Calculated properties

hexagonal MoSSe (space group P-6m2, no. 187) (+5.4% shear deformation between [1-100] and [11-20]) was studied in PBE+D3(BJ), where its mean nearest-neighbour (NN) spacing equals 2.445 angstrom, its shortest bond length from Mo to its first coordination sphere equals 2.392 angstrom and its maximum first-shell bond length around molybdenum equals 2.534 angstrom.
Within DFT (PBE), trigonal Si2CGe (space group P3m1, no. 156) (+1.6% (11-20) biaxial strain, out-of-plane dimension fixed) is found to have a D(E) averaged from about 0.2 eV below to about 0.2 eV above E_F of 0.187 states/eV per atom.